DFT results

Q: What does r2SCAN+rVV10 give for layered hexagonal (held flat) Al0.67Sc0.33N with As on 2.08% of the anion sites (stress-free, one quasi-random Al32Sc16N47As cell)?
A: The effective coordination number of aluminum is 4.3, the average bond length of Al is 1.969 Å, the effective coordination number of scandium is 4.7, the average bond length of Sc is 2.117 Å, the effective coordination number of nitrogen is 4.4 and the average bond length of N is 2.009 Å.

Q: What does r2SCAN+rVV10 give for polar o-HfO$_2$ co-doped with cation-site Al (3.12%) and anion-site H (1.56%) (cell and ions relaxed to zero stress, single Hf$_{31}$AlO$_{63}$H SQS cell)?
A: The effective coordination number of aluminum is 5.8, the average bond length of Al is 1.954 Å, the effective coordination number of hafnium is 6.7, the average bond length of Hf is 2.126 Å, the effective coordination number of oxygen is 3.4 and the average bond length of O is 2.120 Å.

Task: estimate the r2SCAN+rVV10 result for charge-compensated Al-doped tetragonal ZrO$_2$ (P42/nmc) with Al on 12.5% of cation sites and vacancies on 3.12% of O sites (film constrained in plane to the (111) net of the polar phase, biaxially strained by 0%, own lowest-energy orientation, alloy modeled by one Zr$_{28}$Al$_4$O$_{62}$ SQS) (remark: the tetragonal cell is distorted, and is tetragonal only on average).
Answer: effective coordination number of aluminum 4.3, average bond length of Al 1.827 Å, effective coordination number of zirconium 6.6, average bond length of Zr 2.145 Å, effective coordination number of oxygen 3.1 and average bond length of O 2.088 Å

Task: estimate the r2SCAN+rVV10 result for tetragonal Hf$_{0.5}$Zr$_{0.5}$O$_2$ in P42/nmc with Al at 3.12% and Gd at 3.12% of the cation sites and O vacancies at 1.56% of the O sites for charge neutrality (cell and ions relaxed to zero stress, single Hf$_{15}$Zr$_{15}$AlGdO$_{63}$ SQS cell).
Answer: effective coordination number of aluminum 4.0, average bond length of Al 1.811 Å, effective coordination number of hafnium 6.4, average bond length of Hf 2.127 Å, effective coordination number of zirconium 6.6 and average bond length of Zr 2.145 Å

Q: What does r2SCAN+rVV10 give for vacancy-compensated ZrO$_2$:Al (space group Pca21, 6.25 at.% Al on a cation basis, 1.56% of O sites empty, dopants filling neighboring cation planes ⊥ c in turn) (relaxed lattice, Zr$_{30}$Al$_2$O$_{63}$ simulation cell)?
A: The effective coordination number of aluminum is 4.7, the average bond length of Al is 1.878 Å, the effective coordination number of zirconium is 6.6, the average bond length of Zr is 2.140 Å, the effective coordination number of oxygen is 3.2 and the average bond length of O is 2.118 Å.

Task: estimate the r2SCAN+rVV10 result for gallium and lutetium co-doped AlN, hexagonal BN-like polymorph with planarity enforced, 8.33% and 8.33% of cation sites respectively (cell and ions relaxed to zero stress, single Al$_{40}$Ga$_4$Lu$_4$N$_{48}$ SQS cell).
Answer: effective coordination number of aluminum 4.5, average bond length of Al 1.954 Å, effective coordination number of gallium 4.7, average bond length of Ga 2.010 Å, effective coordination number of lutetium 4.8 and average bond length of Lu 2.153 Å

Q: What does r2SCAN+rVV10 give for layered hexagonal (held flat) Al0.67Sc0.33N with Ca on 8.33% of the cation sites and Si on 8.33% of the cation sites (stress-free, one quasi-random Al24Sc16Si4Ca4N48 cell)?
A: The effective coordination number of aluminum is 4.4, the average bond length of Al is 1.981 Å, the effective coordination number of scandium is 4.7, the average bond length of Sc is 2.117 Å, the effective coordination number of silicon is 4.0 and the average bond length of Si is 1.823 Å.

Q: What does r2SCAN+rVV10 give for rock salt AlN with Ga on 8.33% of the cation sites and La on 8.33% of the cation sites (stress-free, one quasi-random Al40Ga4La4N48 cell)?
A: The effective coordination number of aluminum is 5.4, the average bond length of Al is 2.036 Å, the effective coordination number of lanthanum is 5.9, the average bond length of La is 2.360 Å, the effective coordination number of gallium is 5.2 and the average bond length of Ga is 2.070 Å.

Q: What does r2SCAN+rVV10 give for beryllium and silicon co-doped zinc blende AlN, 16.7 at.% Be and 16.7 at.% Si on the cation sublattice (cell and ions relaxed to zero stress, single Al$_{32}$Be$_8$Si$_8$N$_{48}$ SQS cell)?
A: The effective coordination number of aluminum is 3.9, the average bond length of Al is 1.876 Å, the effective coordination number of silicon is 3.9, the average bond length of Si is 1.762 Å, the effective coordination number of beryllium is 3.8 and the average bond length of Be is 1.797 Å.

Task: estimate the r2SCAN+rVV10 result for gallium and lanthanum co-doped zinc blende AlN, 12.5 at.% Ga and 12.5 at.% La on the cation sublattice (cell and ions relaxed to zero stress, single Al$_{36}$Ga$_6$La$_6$N$_{48}$ SQS cell).
Answer: effective coordination number of aluminum 4.0, average bond length of Al 1.909 Å, effective coordination number of lanthanum 4.0, average bond length of La 2.326 Å, effective coordination number of gallium 4.0 and average bond length of Ga 1.967 Å